At the MACE-MPA-0+D3(BJ) (machine-learned potential) level, ScCuOS in P4/nmm, #129 shows a formation energy of -2.04 eV atom⁻¹.
At the GGA-PBEsol level, AgBiSF2 in Cmcm, #63 shows a formation energy of -1.32 eV atom⁻¹.